DFT results

LAK run on Cd2SSe(11-20) surface [P3m1], 8.4 Å film finished: electron affinity = 3.96 eV
HSE06@PBE run on Cd3SeTe2(010) surface [Imm2], 13.5 Å film finished: calculated smallest direct gap = 1.738 eV
DFT-PBE run on zincblende aluminum phosphide [F-43m], P-site As (As_P), 1 in 27 finished: substitution energy = 0.36 eV
AM05 run on ZnGeN2 [R3m], Sb substituting for Ge, 1 in 7 (remark: doubtful: the moment doesn't fit the electron count, so bands are partly filled on this k-mesh) finished: net spin moment of the cell = 0.722 μB, largest spin moment on one atom = 0.165 μB
DFT-PBEsol run on ThRhSi3 [I4mm], Zn substituting for Si (4-fold site), 1 in 15 finished: density of states within about 0.4 eV of the Fermi level = 0.384 states/eV per atom
PET-OMAD-S (machine-learned potential) run on Al3N2P [Cmc21] finished: formation energy = -1.06 eV per atom
SCAN run on C2TaTi [R-3m], C-site N (N_C), 1 in 14 finished: density of states within about 0.4 eV of the Fermi level = 0.292 states/eV per atom
PET-OMat-S (machine-learned potential) run on bcc iron [Im-3m] finished: bulk modulus = 123 GPa; vs experiment: bulk modulus 173 GPa (bcc)
TPSS run on As3Au4Pb2Sb [Cm] (remark: doubtful: it includes the strain energy of another functional's geometry) finished: formation energy = 0.14 eV per atom
HSE06@PBE run on Mg2SSe(11-20) surface [P3m1], 8.3 Å film finished: calculated band gap = 4.00 eV
DFT-PBEsol run on aluminum nitride(10-10) surface, 16.2 Å film finished: ionization energy = 5.72 eV; vs experiment: AlN (P63mc): ionisation energy 9.5 eV (air-exposed epitaxial film, unchanged after sputter and anneal, synchrotron ARUPS)
DFT-r2SCAN run on MnP-type nickel monosilicide(001) surface [Pnma], 14.0 Å film finished: surface energy = 2.05 J/m²
PBE+D3(BJ) run on ZrSSe [P3m1] finished: volume = 23.1 Å³ per atom
DFT-PBEsol run on lithium bismuthate(11-20) surface [R-3c], 10.8 Å film finished: surface energy = 1.15 J/m²
DFT-PBE run on TaMo2SnSe8 [P-6m2] finished: calculated band gap = 0.00 eV
rev-vdW-DF2 run on δ′-niobium nitride(10-10) surface [P63/mmc], 7.8 Å film (remark: doubtful: it includes the strain energy of another functional's geometry) finished: surface energy = 2.54 J/m²